Relaxed structures from a DFT study of CdTe (F-43m); in shear on (111) along [-1-12]

They can include metastable forms, forms that only their symmetry keeps from distorting, and reference structures, such as a clean host or a free molecule. Many lattices were held, and may come from another functional.

The crystal (CdTe), relaxed in r2SCAN with its shear strain held at 1.4% and its other strains free:
{"group": "Cm", "cell": {"a": 8.043, "b": 4.625, "c": 4.607, "beta": 124.78}, "sites": [["Cd", "2a", 0.4996, 0.5, 0], ["Te", "2a", 0.2504, 0, 0.75]]}

The crystal (CdTe), relaxed in r2SCAN with its shear strain held at 3.5% and its other strains free:
{"group": "Cm", "cell": {"a": 8.072, "b": 4.607, "c": 4.567, "beta": 124.06}, "sites": [["Cd", "2a", 0.4991, 0.5, 0.0001], ["Te", "2a", 0.2509, 0, 0.7499]]}

The crystal (CdTe), relaxed in r2SCAN with its shear strain held at 7% and its other strains free:
{"group": "Cm", "cell": {"a": 8.1, "b": 4.583, "c": 4.501, "beta": 122.76}, "sites": [["Cd", "2a", 0.4983, 0.5, 0.0007], ["Te", "2a", 0.2517, 0, 0.7493]]}

The crystal (CdTe), relaxed in r2SCAN with its shear strain held at 10.5% and its other strains free:
{"group": "Cm", "cell": {"a": 8.121, "b": 4.562, "c": 4.435, "beta": 121.38}, "sites": [["Cd", "2a", 0.4973, 0.5, 0.0018], ["Te", "2a", 0.2527, 0, 0.7482]]}

The crystal (CdTe), relaxed in r2SCAN with its shear strain held at 14% and its other strains free:
{"group": "Cm", "cell": {"a": 8.123, "b": 4.54, "c": 4.375, "beta": 119.86}, "sites": [["Cd", "2a", 0.4965, 0.5, 0.0038], ["Te", "2a", 0.2535, 0, 0.7462]]}

The crystal (CdTe), relaxed in r2SCAN with its shear strain held at 17.5% and its other strains free:
{"group": "Cm", "cell": {"a": 8.113, "b": 4.525, "c": 4.315, "beta": 118.24}, "sites": [["Cd", "2a", 0.4953, 0.5, 0.0058], ["Te", "2a", 0.2547, 0, 0.7442]]}

The crystal (CdTe), relaxed in r2SCAN with its shear strain held at 21% and its other strains free:
{"group": "Cm", "cell": {"a": 8.085, "b": 4.51, "c": 4.261, "beta": 116.49}, "sites": [["Cd", "2a", 0.4941, 0.5, 0.0086], ["Te", "2a", 0.2559, 0, 0.7414]]}

The crystal (CdTe), relaxed in r2SCAN with its shear strain held at 24.5% and its other strains free:
{"group": "Cm", "cell": {"a": 8.043, "b": 4.499, "c": 4.211, "beta": 114.61}, "sites": [["Cd", "2a", 0.4928, 0.5, 0.0119], ["Te", "2a", 0.2572, 0, 0.7381]]}

The crystal (CdTe), relaxed in r2SCAN with its shear strain held at 28% and its other strains free:
{"group": "Cm", "cell": {"a": 7.988, "b": 4.487, "c": 4.168, "beta": 112.62}, "sites": [["Cd", "2a", 0.4913, 0.5, 0.0156], ["Te", "2a", 0.2587, 0, 0.7344]]}

The crystal (CdTe), relaxed in r2SCAN with its shear strain held at 31.5% and its other strains free:
{"group": "Cm", "cell": {"a": 7.923, "b": 4.481, "c": 4.129, "beta": 110.55}, "sites": [["Cd", "2a", 0.4893, 0.5, 0.0191], ["Te", "2a", 0.2607, 0, 0.7309]]}

The crystal (CdTe), relaxed in r2SCAN with its shear strain held at 35% and its other strains free:
{"group": "Cm", "cell": {"a": 7.865, "b": 4.475, "c": 4.099, "beta": 108.45}, "sites": [["Cd", "2a", 0.4869, 0.5, 0.0217], ["Te", "2a", 0.2631, 0, 0.7283]]}

The crystal (CdTe), relaxed in r2SCAN with its shear strain held at 42% and its other strains free:
{"group": "Cm", "cell": {"a": 7.773, "b": 4.477, "c": 4.072, "beta": 104.24}, "sites": [["Cd", "2a", 0.0192, 0, 0.9788], ["Te", "2a", 0.2308, 0.5, 0.2712]]}

The crystal (CdTe), relaxed in r2SCAN with its shear strain held at 40.25% and its other strains free:
{"group": "Cm", "cell": {"a": 7.779, "b": 4.473, "c": 4.069, "beta": 105.25}, "sites": [["Cd", "2a", 0.4826, 0.5, 0.0236], ["Te", "2a", 0.2674, 0, 0.7264]]}

The crystal (CdTe), relaxed in r2SCAN with its shear strain held at 38.5% and its other strains free:
{"group": "Cm", "cell": {"a": 7.806, "b": 4.471, "c": 4.077, "beta": 106.31}, "sites": [["Cd", "2a", 0.4842, 0.5, 0.0234], ["Te", "2a", 0.2658, 0, 0.7266]]}

The crystal (CdTe), relaxed in PBEsol with its shear strain held at 1.4% and its other strains free:
{"group": "Cm", "cell": {"a": 7.963, "b": 4.579, "c": 4.561, "beta": 124.78}, "sites": [["Cd", "2a", 0.4996, 0.5, 0], ["Te", "2a", 0.2504, 0, 0.75]]}

The crystal (CdTe), relaxed in PBEsol with its shear strain held at 3.5% and its other strains free:
{"group": "Cm", "cell": {"a": 7.991, "b": 4.562, "c": 4.522, "beta": 124.06}, "sites": [["Cd", "2a", 0.4991, 0.5, 0.0001], ["Te", "2a", 0.2509, 0, 0.7499]]}

The crystal (CdTe), relaxed in PBEsol with its shear strain held at 7% and its other strains free:
{"group": "Cm", "cell": {"a": 8.021, "b": 4.539, "c": 4.456, "beta": 122.76}, "sites": [["Cd", "2a", 0.4982, 0.5, 0.0007], ["Te", "2a", 0.2518, 0, 0.7493]]}

The crystal (CdTe), relaxed in PBEsol with its shear strain held at 10.5% and its other strains free:
{"group": "Cm", "cell": {"a": 8.037, "b": 4.518, "c": 4.391, "beta": 121.37}, "sites": [["Cd", "2a", 0.4972, 0.5, 0.0019], ["Te", "2a", 0.2528, 0, 0.7481]]}

The crystal (CdTe), relaxed in PBEsol with its shear strain held at 14% and its other strains free:
{"group": "Cm", "cell": {"a": 8.044, "b": 4.499, "c": 4.328, "beta": 119.89}, "sites": [["Cd", "2a", 0.4962, 0.5, 0.0034], ["Te", "2a", 0.2538, 0, 0.7466]]}

The crystal (CdTe), relaxed in PBEsol with its shear strain held at 17.5% and its other strains free:
{"group": "Cm", "cell": {"a": 8.035, "b": 4.483, "c": 4.268, "beta": 118.29}, "sites": [["Cd", "2a", 0.4952, 0.5, 0.0056], ["Te", "2a", 0.2548, 0, 0.7444]]}

The crystal (CdTe), relaxed in PBEsol with its shear strain held at 21% and its other strains free:
{"group": "Cm", "cell": {"a": 8.008, "b": 4.47, "c": 4.212, "beta": 116.55}, "sites": [["Cd", "2a", 0.4939, 0.5, 0.0083], ["Te", "2a", 0.2561, 0, 0.7417]]}

The crystal (CdTe), relaxed in PBEsol with its shear strain held at 24.5% and its other strains free:
{"group": "Cm", "cell": {"a": 7.969, "b": 4.457, "c": 4.161, "beta": 114.69}, "sites": [["Cd", "2a", 0.4926, 0.5, 0.0117], ["Te", "2a", 0.2574, 0, 0.7383]]}

The crystal (CdTe), relaxed in PBEsol with its shear strain held at 28% and its other strains free:
{"group": "Cm", "cell": {"a": 7.913, "b": 4.451, "c": 4.114, "beta": 112.72}, "sites": [["Cd", "2a", 0.4908, 0.5, 0.0153], ["Te", "2a", 0.2592, 0, 0.7347]]}

The crystal (CdTe), relaxed in PBEsol with its shear strain held at 31.5% and its other strains free:
{"group": "Cm", "cell": {"a": 7.854, "b": 4.444, "c": 4.071, "beta": 110.68}, "sites": [["Cd", "2a", 0.4888, 0.5, 0.019], ["Te", "2a", 0.2612, 0, 0.731]]}

The crystal (CdTe), relaxed in PBEsol with its shear strain held at 35% and its other strains free:
{"group": "Cm", "cell": {"a": 7.781, "b": 4.44, "c": 4.034, "beta": 108.54}, "sites": [["Cd", "2a", 0.4865, 0.5, 0.0232], ["Te", "2a", 0.2635, 0, 0.7268]]}

The crystal (CdTe), relaxed in PBEsol with its shear strain held at 42% and its other strains free:
{"group": "Cm", "cell": {"a": 7.663, "b": 4.425, "c": 3.963, "beta": 104.33}, "sites": [["Cd", "2a", 0.4812, 0.5, 0.0313], ["Te", "2a", 0.2688, 0, 0.7187]]}

The crystal (CdTe), relaxed in PBEsol with its shear strain held at 45.5% and its other strains free:
{"group": "Cm", "cell": {"a": 7.614, "b": 4.414, "c": 3.928, "beta": 102.25}, "sites": [["Cd", "2a", 0.4783, 0.5, 0.0355], ["Te", "2a", 0.2717, 0, 0.7145]]}

The crystal (CdTe), relaxed in PBEsol with its shear strain held at 38.5% and its other strains free:
{"group": "Cm", "cell": {"a": 7.719, "b": 4.431, "c": 3.995, "beta": 106.44}, "sites": [["Cd", "2a", 0.484, 0.5, 0.0277], ["Te", "2a", 0.266, 0, 0.7223]]}

The crystal (CdTe), relaxed in RPBE with its shear strain held at 1.4% and its other strains free:
{"group": "Cm", "cell": {"a": 8.243, "b": 4.74, "c": 4.721, "beta": 124.78}, "sites": [["Cd", "2a", 0.4996, 0.5, 0], ["Te", "2a", 0.2504, 0, 0.75]]}

The crystal (CdTe), relaxed in RPBE with its shear strain held at 3.5% and its other strains free:
{"group": "Cm", "cell": {"a": 8.27, "b": 4.724, "c": 4.681, "beta": 124.05}, "sites": [["Cd", "2a", 0.4992, 0.5, 0.0001], ["Te", "2a", 0.2508, 0, 0.7499]]}

The crystal (CdTe), relaxed in RPBE with its shear strain held at 7% and its other strains free:
{"group": "Cm", "cell": {"a": 8.299, "b": 4.701, "c": 4.612, "beta": 122.74}, "sites": [["Cd", "2a", 0.4984, 0.5, 0.0005], ["Te", "2a", 0.2516, 0, 0.7495]]}

The crystal (CdTe), relaxed in RPBE with its shear strain held at 10.5% and its other strains free:
{"group": "Cm", "cell": {"a": 8.316, "b": 4.68, "c": 4.546, "beta": 121.35}, "sites": [["Cd", "2a", 0.4975, 0.5, 0.0014], ["Te", "2a", 0.2525, 0, 0.7486]]}

The crystal (CdTe), relaxed in RPBE with its shear strain held at 14% and its other strains free:
{"group": "Cm", "cell": {"a": 8.321, "b": 4.661, "c": 4.482, "beta": 119.85}, "sites": [["Cd", "2a", 0.4966, 0.5, 0.0028], ["Te", "2a", 0.2534, 0, 0.7472]]}

The crystal (CdTe), relaxed in RPBE with its shear strain held at 17.5% and its other strains free:
{"group": "Cm", "cell": {"a": 8.313, "b": 4.645, "c": 4.422, "beta": 118.24}, "sites": [["Cd", "2a", 0.4956, 0.5, 0.0044], ["Te", "2a", 0.2544, 0, 0.7456]]}

The crystal (CdTe), relaxed in RPBE with its shear strain held at 21% and its other strains free:
{"group": "Cm", "cell": {"a": 8.288, "b": 4.631, "c": 4.368, "beta": 116.49}, "sites": [["Cd", "2a", 0.4944, 0.5, 0.0064], ["Te", "2a", 0.2556, 0, 0.7436]]}

The crystal (CdTe), relaxed in RPBE with its shear strain held at 24.5% and its other strains free:
{"group": "Cm", "cell": {"a": 8.251, "b": 4.622, "c": 4.32, "beta": 114.63}, "sites": [["Cd", "2a", 0.4929, 0.5, 0.0084], ["Te", "2a", 0.2571, 0, 0.7416]]}

The crystal (CdTe), relaxed in RPBE with its shear strain held at 28% and its other strains free:
{"group": "Cm", "cell": {"a": 8.207, "b": 4.614, "c": 4.278, "beta": 112.68}, "sites": [["Cd", "2a", 0.4911, 0.5, 0.0102], ["Te", "2a", 0.2589, 0, 0.7398]]}

The crystal (CdTe), relaxed in RPBE with its shear strain held at 31.5% and its other strains free:
{"group": "Cm", "cell": {"a": 8.156, "b": 4.611, "c": 4.246, "beta": 110.65}, "sites": [["Cd", "2a", 0.4887, 0.5, 0.011], ["Te", "2a", 0.2613, 0, 0.739]]}

The crystal (CdTe), relaxed in RPBE with its shear strain held at 35% and its other strains free:
{"group": "Cm", "cell": {"a": 8.117, "b": 4.616, "c": 4.239, "beta": 108.55}, "sites": [["Cd", "2a", 0.4854, 0.5, 0.0079], ["Te", "2a", 0.2646, 0, 0.7421]]}

The crystal (CdTe), relaxed in RPBE with its shear strain held at 33.11% and its other strains free:
{"group": "Cm", "cell": {"a": 8.136, "b": 4.612, "c": 4.239, "beta": 109.69}, "sites": [["Cd", "2a", 0.4874, 0.5, 0.01], ["Te", "2a", 0.2626, 0, 0.74]]}
